Task: estimate the TM result for the (11-20) surface of LaInO3 (P63/mmc) (7.6 Å film) (remark: doubtful: it includes the strain energy of another functional's geometry).
Answer: surface energy σ 1.0 J m⁻²

Q: What does HSE06 hybrid DFT give for Pb substituting for In in La2Ir4InGa3 (P-4m2) (1 in 4)?
A: The electronic density of states near the Fermi level (within about 0.4 eV) is 0.365 states/eV per atom.

Q: What does N12 give for a Sb atom occupying an As lattice site (next to 1 As and 3 Pd) in rhombohedral IrPd3As8 (R-3) (1/16 substitution) (remark: doubtful: it includes the strain energy of another functional's geometry)?
A: The substitution energy E_sub is 0.1 eV.

Task: estimate the BEEF-vdW result for a thin (100)-oriented layer of Ce2Pd2Cd (approx. thickness 12 Å, La instead of the outermost Ce).
Answer: net magnetic moment μ 0.2 μB/atom

Q: What does DFT-LDA give for the (010) face of orthorhombic NaC (Immm) (film 16.2 angstroms in thickness) (remark: doubtful: it includes the strain energy of another functional's geometry)?
A: The surface energy σ is 0.6 J m⁻².

Q: What does GAM give for a Cr atom occupying a vanadium lattice site in trigonal Ta2Nb3VC3 (P3m1) (1/4 substitution)?
A: The electronic density of states near the Fermi level (within about 0.4 eV) is 0.445 states/eV per atom.

Q: What does revPBE0 give for Ge substituting for Ga (next to 1 In and 3 Se) in In4Ga2TeSe5 (P3m1) (1 in 6)?
A: The total spin magnetic moment of the cell is 1 μB and the largest on-site spin moment is 0.157 μB.

Q: What does GGA-PBEsol give for a neutral In-on-Au antisite (next to 5 Au, 4 In and 1 Sn) in Au6In2Sn (C2/m) (27-atom cell, from the pure elements)?
A: The E_f is 0.1 eV.

Q: What does GGA-PBEsol give for tetragonal MnNi2Al3 (P4/mmm)?
A: The theoretical VBM–CBM gap is 0.0 eV.

Task: estimate the GGA-PBEsol result for the (001) face of orthorhombic CsBeF3 (P2_12_12_1) (film 19.4 angstroms in thickness).
Answer: mean nearest-neighbour (NN) spacing 1.817 Å, extent of the slab's atomic coordinates along the surface normal 16.91 Å and min. internuclear distance 1.510 Å

Q: What does MACE-MPA-0 (machine-learned potential) give for the (100) face of tetragonal BaSrMg2Bi4 (I4mm) (film 9.3 angstroms in thickness)?
A: The surface energy σ is 0.5 J m⁻².

Task: estimate the r2SCAN meta-GGA result for tetragonal SrCa2Zn2 (I4/mmm).
Answer: cell volume per atom 32 A^3/atom

Q: What does GGA-PBEsol give for a N atom occupying an O lattice site (next to 2 Ir and 1 Ni) in tetragonal IrNiO4 (I4_1md) (1/16 substitution)?
A: The electronic density of states near the Fermi level (within about 0.4 eV) is 0.598 states/eV per atom, the spin polarisation near the Fermi level is -0.71 %, the total spin magnetic moment of the cell is 1.417 μB and the largest on-site spin moment is 0.369 μB.

Q: What does PET-OMat-S (machine-learned potential) give for tetragonal Y3Si2 (P4/mbm)?
A: The compression modulus is 73 GPa.

Q: What does BEEF-vdW give for the (110) face of tetragonal TiNbCN (I4_1md) (film 6.1 angstroms in thickness)?
A: The electronic density of states near the Fermi level (within about 0.2 eV) is 0.477 states/eV per atom.

Task: estimate the HISS result for the (111) face of cubic Sc2CrH6 (Fm-3m) (film 15.0 angstroms in thickness) (remark: doubtful: it includes the strain energy of another functional's geometry).
Answer: surface energy σ 1.1 J m⁻²

Task: estimate the HSE06 hybrid DFT result for a thin (010)-oriented layer of VMo3 (roughly 9 Å in thickness, corresponding to a {110} face of the cubic parent).
Answer: vacuum work function 4.7 eV

Task: estimate the HSE06 hybrid DFT result for the (100) face of tetragonal PdCrO4 (I4_1md) (film 9.5 angstroms in thickness).
Answer: ionization energy 7.2 eV

Task: estimate the HSE06 hybrid DFT result for an Ag atom occupying an Al lattice site (site 1 of 2) in D022 NbAl3 (1/27 substitution).
Answer: electronic density of states near the Fermi level (within about 0.4 eV) 0.220 states/eV per atom

Q: What does r2SCAN meta-GGA give for the (100) face of tetragonal AcZnPO (P4/nmm) (film 6.1 angstroms in thickness)?
A: The surface energy σ is 1.0 J m⁻².

Q: What does HSE06 hybrid DFT give for the (010) surface of Pb3Zn2S5 (C2/m) (8.2 Å film)?
A: The ionization energy is 5.4 eV.

Q: What does rVV10+SOC give for a sheet of UO2F2 (R-3m) (1 layer)?
A: The hole conductivity effective mass (directional harmonic mean) is 3.777 m₀.

Q: What does HSE06 hybrid DFT give for rhombohedral CrGaB2O6 (R-3)?
A: The theoretical largest eigenvalue gap in the neighborhood of the Fermi level is 5.050 eV, the theoretical electronic gap between occupied and empty levels is 5.050 eV and the largest on-site spin moment is 2.891 μB.

Task: estimate the OFR2 result for a Ge atom occupying an In lattice site (next to 1 P and 3 Sb) in rhombohedral In2Al3P3Sb2 (R3m) (1/8 substitution).
Answer: theoretical electronic gap between occupied and empty levels 0.000 eV